orthorhombic Rh₁₃Cr₃ [#38]; BLYP; net magnetic moment 0.2 μB per atom
orthorhombic Al₄CO₄ [#36], applied [010]–[100] shear of +4.5%; DFT-HSE06; mean electron effective mass 0.39 electron masses
Ti4CoPd [P4/mmm]; DFT-r2SCAN; volume 15 Å³ per atom
C9H3Cl2NO2S [C2/c], at 3 GPa; r2SCAN+D4; mean electron effective mass 2.96 electron masses
tetragonal Ba₃GeS₄ [#123]; DFT-PBEsol; mean electron effective mass 0.26 electron masses
monoclinic Pt₂SnHfS₈ [#10], -1% isotropic strain within the (001) plane; rVV10; volume 21 Å³ per atom
orthorhombic HgCdSeTe [#25], +3% biaxial strain parallel to (010), zero out-of-plane strain; DFT-r2SCAN; energy relative to the unstrained cell 15.90 meV/atom; mean in-plane stress, positive in tension 2.580 GPa
orthorhombic AgPt [#59]; DFT-PBEsol; density of states within about 0.4 eV of the Fermi level 0.485 states/eV per atom
cubic SnCuAu₂ [#225], at p = 2 GPa; LAK; density of states within about 0.2 eV of the Fermi level 0.262 states/eV per atom; mean Fermi velocity 9.467 10⁵ m/s
tetragonal PtRh₂Sc₃ [#123]; PBEsol+DMFT; largest lasting moment of a d shell in the paramagnet 0.047 μB; largest instantaneous moment of a d shell 1.178 μB; mass enhancement of the quasiparticles 1.042
CaAuSb [P63mc], +2.4% biaxial strain in the (10-10) plane; DFT-HSE06; density of states within about 0.2 eV of the Fermi level 0.026 states/eV per atom
orthorhombic Al₄ScCa [#51]; DFT-r2SCAN; volume 19 Å³ per atom
tetragonal InAg₂AsS₄ [#82]; mTASK; hole mass (harmonic mean over directions) 3.494 m_e
monoclinic AlGa₂ScN₄ [#6], at p = 4 GPa; PBE0; calculated band gap 4.9 eV
GeSi5C5Sn [Pmm2]; SevenNet-l3i5 (machine-learned potential); volume 13 Å³ per atom
tetragonal NbKO₃, applied [110]–[001] shear of +1.8%; TPSS (remark: doubtful); hole mass (harmonic mean over directions) 1.501 m_e